Simulation summary

## reaction Cu(hfac)(cod)* + O* → Cu(cyclo[CH2CH2CHCHCH2CHCHCH])(hfac)* + OH* on Cu(111), cod: 1,5-cyclooctadiene, hfac: hexafluoroacetylacetonate
harmonic transition-state theory on r²SCAN+rVV10//rev-vdW-DF2 results
remark: the same calculation in rev-vdW-DF2 missed its lab check on barriers
common logarithm of the rate constant of the back reaction in s⁻¹ per site, at 300 °C and unit coverages: 5.6

## Al0.25Ga0.75N coherently grown on (0001)-oriented GaN, N atom (bonded to 4 Ga at 1.91 to 1.96 Å; 3.2 Å from the defect's centre; 1.6 Å into the GaN from the interface at the Ga face (0001) of GaN) at an N vacancy with added O (charge +1; 1.6 Å into the GaN from the interface at the Ga face (0001) of GaN) in a stack
HSE06 ΔSCF results
remark: atoms' shifts narrowly missed their lab check; one small model of the interface; the alloy is an ordered stand-in
N 1s CLS vs. the mean BE in the defect-free GaN interior: 0.53 eV

## hexagonal vanadium mononitride in P-6m2, no. 187, vacancy-assisted Sn migration, occupying the V lattice site, associated with a missing V atom
r2SCAN results
remark: this method missed its lab check; a structure wasn't relaxed in its final electronic state
activation energy of diffusion at a fixed vacancy concentration: 1.89 eV

## 4H-carborundum, complex formed by a Mg atom occupying a Si lattice site and interstitial O, 4H polytype, charge +1, spin 1/2, on the quasi-cubic site of Si, about C1 symmetry, nucleus: Si with 4 C at 1.86 to 1.88 Å, 1.86 Å from the atom with the most spin, the lower in isotropic coupling's size of 2 such
HSE06 results
remark: the isotropic part lacks core polarization
isotropic hyperfine constant a(²⁹Si): 29.3 MHz
anisotropic ²⁹Si hyperfine constant b (A∥ = a + 2b): 0.56 MHz

## single Nb atom on freestanding h-BN monolayer with a 21.8° tilt grain boundary of pentagon-heptagon (5-7) pairs containing N-N bonds
RPBE on r²SCAN+rVV10 geometries results
remark: not checked against measurements; the highest hop lies on one face, not in the crossing
out-of-plane migration barrier through the layer, starting at the deepest site: 4.02 eV

## Mo3Al in Pm-3n, B trapped at a vacancy of Al, B next to 12 Mo
r2SCAN results
Bader charge on B: -0.84 e
V_Bader(B): 11.9 Å³

## adsorbate-free MgO(100), ligand transfer O* + SiF4 → O-SiF3* + F*, which hands F to a top Mg atom (originally bonded to 5 O), 1.41 nm² surface cell
rev-vdW-DF2//r²SCAN+rVV10 results
remark: not checked against measurements; a higher saddle may lie on the way; a lower path may exist; includes a rearrangement of the surface; the saddle covers only a later part of the step; the saddle covers only part of the step; the saddle may be that of another motion
Eb,rev: 0.00 eV

## a-InZnO (In:Zn = 1:5), O atom (bonded to 4 Zn; 3.00 Å from the defect) at an O vacancy holding two H (charge +2; as one H on metal and a hydroxyl; the missing O was bonded to 4 Zn; nearest metals Zn at 1.9 Å, Zn at 2.0 Å, Zn at 2.2 Å, Zn at 2.4 Å and Zn at 2.7 Å)
r2SCAN results
remark: such values missed their lab check; a learned potential made the glass
nuclear quadrupole coupling constant C_Q of ¹⁷O: -3.50 MHz
electric field gradient asymmetry parameter: 0.67